Simulation summary

| Compound | Space group | System | Theory | Remark | Result |
|---|---|---|---|---|---|
| Ta5Bi3K8O24 | R-3m | - | HSE06 hybrid DFT | - | mean atomic volume 15 Å³/atom |
| wurtzite-derived TiZnN2 | - | - | a switching path (energies and Berry phases in r2SCAN) | - | theoretical polarization switching field 20.4 MV/cm |
| CuBS2 | I-42d | - | HSE06 hybrid DFT | - | formation energy -0.5 eV per atom |
| Ta4FeO11 | C222_1 | element: Fe | a learned potential, harmonic, on a structure that the potential relaxed and DFT didn't | - | lowest zone-center optical phonon frequency (MLIP, imaginary shown as negative) 55 cm⁻¹; highest zone-centre mode wavenumber from an ML force field neglecting LO/TO splitting 945 cm⁻¹; phonon ω_min over cell-doubling q (ML potential, < 0 if imaginary) 35 cm⁻¹; most negative phonon frequency (MLIP, 0 if no imaginary modes) 0 cm⁻¹; phonon ω_max (MLIP) 965 cm⁻¹; mean phonon frequency ⟨ω⟩ (MLIP) 377 cm⁻¹ |
| ZrPd5Si | P4/mmm | - | r2SCAN meta-GGA | - | formation energy -0.8 eV per atom |
| In11YN12 | Cmc2_1 | - | r2SCAN meta-GGA | - | r2SCAN high-frequency relative permittivity 8.13 |
| KLa2Ga3GeAs4O2 | P21/m | temperature: 300 | Boltzmann equation in PET-MAD, on a structure that the potential relaxed and DFT didn't | - | relative coherence contribution to the lattice thermal conductivity at room temperature (BTE, machine-learned potential) 5.19 %; τ_4ph⁻¹/τ_tot⁻¹ for heat-carrying phonons at room temperature (machine-learned potential, Boltzmann equation) 7.2 %; phonon mean free path at 50% cumulative lattice thermal conductivity at room temperature (BTE, machine-learning potential) 26.0 nm; lattice thermal conductivity along the a axis at room temperature from the Boltzmann transport equation with a machine learning interatomic potential 5.87 W/m-K; b-axis lattice thermal conductivity at room temperature (machine-learned interatomic potential, phonon BTE) 6.66 W/m-K; κL along c at room temperature (MLIP-BTE) 2.20 W/m-K |
| MnCo2MgO6 | R3 | temperature: 300, mass of: Co, mass: 27.0 | Boltzmann equation in r2SCAN+U, with Co's mass set to 27 | without scattering by spins | average lattice thermal conductivity at room temperature (BTE, r2SCAN+U) with the atomic mass of one element changed 34.05 W/m-K; lattice thermal conductivity along the most conductive direction at room temperature from the Boltzmann transport equation (r2SCAN+U, atomic mass of one element changed) 38.16 W/m-K; minimum over directions of the lattice thermal conductivity κl at room temperature from r2SCAN+U Boltzmann transport with mass substitution on one element 31.99 W/m-K; lattice thermal conductivity anisotropy ratio κ_max/κ_min at room temperature (BTE, r2SCAN+U, one element's mass changed) 1.19; directionally averaged lattice thermal conductivity of the isotopically pure crystal at room temperature from the Boltzmann transport equation using r²SCAN+U, with an altered atomic mass for one element 34.56 W/m-K; a-axis lattice thermal conductivity at room temperature (BTE, r2SCAN+U, atomic mass of one element modified) 31.99 W/m-K |
| SrMg3SnN4 | P42/m | gap: HSE06, wavelength: 193, period: 100, width: 30, height: 150 | Meep, on r2SCAN with the gap of HSE06 | - | extinction ratio of the wire-grid polariser at a wavelength of 193 nm 39.2 dB; pass-axis transmittance of the wire grid at 193 nm 29 % |
| (10-10)-oriented Sc2OS surface | P6_3/mmc | - | r2SCAN+rVV10 | - | surface formation energy 1.4 J/m2 |
| Nb2B | Cmcm | spin-orbit: if heavy | anisotropic Eliashberg theory in r2SCAN | - | r2SCAN superconducting critical temperature from the anisotropic Eliashberg equations with any spin–orbit coupling (SOC) correction applied 0.8 K |
| Pb4SrSe5 | I4/m | temperature: 300 | r2SCAN+rVV10 | - | r2SCAN-BTE phonon thermal conductivity at room temperature, maximised over all directions 1.42 W/m-K; direction-averaged phonon thermal conductivity of the isotopically pure crystal at room temperature from the Boltzmann transport equation with r2SCAN 1.27 W/m-K; r2SCAN BTE 4ph share of heat-carrying phonon scattering at room temperature 11.7 %; mean free path above which phonons carry half of the heat at room temperature (Boltzmann transport, r²SCAN) 19.4 nm; a-axis lattice thermal conductivity at room temperature (r2SCAN, phonon BTE) 1.19 W/m-K; lattice thermal cond. κ_latt ∥ b (T = 300 K, r2SCAN, Boltzmann eq.) 1.19 W/m-K |
| Sc4As3Se | Cmmm | - | phonons alone in r2SCAN, at 300 K | - | electron mean free path λ at room temperature (r2SCAN, with any SOC correction) 14.3 nm; intrinsic (phonon-limited) resistivity ρ at room temperature 16.48 micro-ohm cm |
| GeSeS | P21/c | - | r2SCAN meta-GGA | - | mean atomic volume 30 Å³/atom |
| V2SiO4 | Fd-3m | temperature: 300 | r2SCAN+U | - | four-phonon contribution to the total scattering rate of heat-carrying phonons at room temperature (BTE, r2SCAN+U) 3.0 %; phonon mean free path at 50% cumulative lattice thermal conductivity at room temperature (BTE, r2SCAN+U) 102.9 nm |
| Ge15Si3Se28S8 | P222 | - | HSEsol | - | net magnetic moment μ 0.0 μB/atom |